Computed values

orthorhombic intermetallic NiRuZnGa in #47 | r²SCAN | plasma frequency 4.97 eV | rms Fermi velocity 5.68 ×10⁵ m/s | resistivity times mean free path 12.0 ×10⁻¹⁶ Ω m² | lowest plasma frequency 4.00 eV | highest plasma frequency 5.65 eV | resistivity times mean free path along best axis 9.95 ×10⁻¹⁶ Ω m²
tetragonal intermetallic BaCu2GaSn in #129 | r²SCAN | unscreened plasma energy of free electrons 4.33 eV | least unscreened plasma energy over polarisations 1.84 eV | lowest plasmon 11.54 eV | plasmonic quality −ε1/ε2 at 633 nm 0.64 | sunlight absorbed by an opaque piece 38 % | daylight through a 10 nm film 32 %